Simulation summary

Within HSE06 on r2SCAN geometries, a Ga atom (bonded to 4 O; 3.94 Å from the defect) at an O vacancy holding one H (charge -1; as H on metal; the missing O was bonded to 2 In and 2 Zn; nearest metals In at 1.5 Å, In at 2.1 Å, Zn at 2.5 Å, Zn at 2.6 Å and Ga at 3.9 Å) in amorphous InGaZnO4 of low density (5.24 g/cm³) (remark: such values missed their lab check; a learned potential made the glass; metals trap two of the electrons, and in HSE06 such forms are almost never as stable as charge +1) is found to have a gallium-71 quadrupolar coupling C_Q of 11.7 MHz.